When adsorbed Pd cluster of size n = 4 on Ir(111) (lowest-energy 3D or upright configuration) is calculated with r²SCAN+rVV10, the smallest Pd-Pd separation within the cluster is 2.59 Å, the min. distance to a surface iridium atom is 2.61 Å, the Bader net charge on the supported cluster (positive = electron-deficient) is 0.04 e, the total Hirshfeld spin moment of the cluster is 0.0 μ_B and the energy to detach the cluster from the support with its shape held frozen (positive if bound) is 8.11 eV.
We ran r²SCAN+rVV10 on Pd_5 adsorbed on the (2×1) O/W(110) surface with 0.50 ML O in triply coordinated sites (energetically preferred flat adsorption geometry) (remark: the flat form isn't level) and found that its smallest Pd-Pd separation within the cluster is 2.74 Å, its min. distance to a surface oxygen atom is 2.10 Å, its Bader net charge on the supported cluster (positive = electron-deficient) is -1.07 e, its total Hirshfeld spin moment of the cluster is 0.0 μ_B and its energy to detach the cluster from the support with its shape held frozen (positive if bound) is 14.27 eV.
When 3-atom palladium cluster on an unsupported MoS2 monolayer with one out of 16 upper-layer S atoms missing (lowest-energy 3D or upright configuration) is calculated with r²SCAN+rVV10, the smallest Pd-Pd separation within the cluster is 2.51 Å, the min. distance to a surface sulfur atom is 2.29 Å, the Bader net charge on the supported cluster (positive = electron-deficient) is 0.25 e, the total Hirshfeld spin moment of the cluster is 1.6 μ_B and the energy to detach the cluster from the support with its shape held frozen (positive if bound) is 2.89 eV.